Task: estimate the r2SCAN+rVV10 result for the removal of one surface atom as SiH3(g) on Si(110):H (one H atop each top-layer Si atom) at an added H coverage of 6.4 per nm² (surface unit cell of 1.25 nm²) (remark: not checked against measurements; a rebuilt layer, which a real surface needn't reach; an upper bound).
Answer: removal energy (at the easiest site found, with any ligands taken from the surface) 3.11 eV

Task: estimate the rev-vdW-DF2//r2SCAN+rVV10 result for the removal of one surface atom as HfBr4(g) on initially bare monoclinic HfO2(-111), after adsorbing 10.7 HBr per nm² (1.31 nm² cell) (remark: not checked against measurements; a rebuilt layer, which a real surface needn't reach; an upper bound).
Answer: removal energy (at the easiest site found, with any ligands taken from the surface) 2.20 eV

Task: estimate the HSE06//r2SCAN+rVV10 result for the removal of one surface atom as GeH(g) on initially bare Si0.5Ge0.5(100), with buckled dimers (p(2×2)), after adsorbing 0.8 HCl per nm² (1.23 nm² cell) (remark: not checked against measurements; an upper bound; one random arrangement of the alloy).
Answer: removal energy (at the easiest site found, with any ligands taken from the surface) 5.79 eV

Q: What does rev-vdW-DF2//r2SCAN+rVV10 give for the removal of one surface atom as Al(g) on initially bare Al(111), after adsorbing 4.8 O per nm² (0.83 nm² cell) (remark: not checked against measurements; an upper bound)?
A: The removal energy (at the easiest site found, with any ligands taken from the surface) is 4.21 eV.

Task: estimate the r2SCAN+rVV10 result for the removal of one surface atom as ZnBr2(g) on initially clean amorphous InGaZnO₄ after adsorption of 3.4 HBr/nm² (surface unit cell of 1.16 nm²) (remark: not checked against measurements; a rebuilt layer, which a real surface needn't reach; an upper bound; one patch of a glass that a learned potential made).
Answer: removal energy (at the easiest site found, with any ligands taken from the surface) 4.11 eV

Task: estimate the RPBE//r2SCAN+rVV10 result for the removal of one surface atom as H2O(g) on pristine monoclinic ZrO₂(1̄11) slab after adding 3.0 HBr per nm² as adsorbate (surface unit cell of 1.33 nm²) (remark: not checked against measurements; a rebuilt layer, which a real surface needn't reach; an upper bound).
Answer: removal energy (at the easiest site found, with any ligands taken from the surface) 0.72 eV

Q: What does HSE06//r2SCAN+rVV10 give for the removal of one surface atom as SiF4(g) on OH-terminated amorphous SiO₂ (restructured, HF uptake of 4.1 molecules nm⁻²) (surface unit cell of 1.45 nm²) (remark: not checked against measurements; a rebuilt layer, which a real surface needn't reach; an upper bound; one patch of a glass that a learned potential made)?
A: The removal energy (at the easiest site found, with any ligands taken from the surface) is 4.32 eV.

Q: What does HSE06//r2SCAN+rVV10 give for the removal of one surface atom as AlF3(g) on initially bare amorphous Al2O3, after adsorbing 7.2 HF per nm² (1.11 nm² cell) (remark: not checked against measurements; a rebuilt layer, which a real surface needn't reach; an upper bound; one patch of a glass that a learned potential made)?
A: The removal energy (at the easiest site found, with any ligands taken from the surface) is 3.71 eV.

Q: What does r2SCAN+rVV10 give for the removal of one surface atom as Ti(g) on initially bare TiN(100) with 8.4 N per nm² removed and 2 O put in place of each (surface unit cell of 0.71 nm²) (remark: not checked against measurements; a rebuilt layer, which a real surface needn't reach; an upper bound)?
A: The removal energy (at the easiest site found, with any ligands taken from the surface) is 8.05 eV.

Q: What does RPBE//r2SCAN+rVV10 give for the removal of one surface atom as Cu(g) on Cu(100) + 23.7 H/nm² (adsorbed on the bare surface) (surface unit cell of 1.01 nm²) (remark: not checked against measurements; a rebuilt layer, which a real surface needn't reach; an upper bound)?
A: The removal energy (at the easiest site found, with any ligands taken from the surface) is 3.12 eV.

Q: What does RPBE//r2SCAN+rVV10 give for the removal of one surface atom as Mo(g) on Mo(110), with half a layer of O in threefold hollows (2×1) (surface unit cell of 1.12 nm²) (remark: not checked against measurements; an upper bound)?
A: The removal energy (at the easiest site found, with any ligands taken from the surface) is 6.87 eV.

Q: What does r2SCAN+rVV10 give for the removal of one surface atom as H2O(g) on initially bare anatase TiO2(101), after adsorbing 3.4 HBr per nm² (1.16 nm² cell) (remark: not checked against measurements; an upper bound)?
A: The removal energy (at the easiest site found, with any ligands taken from the surface) is 1.53 eV.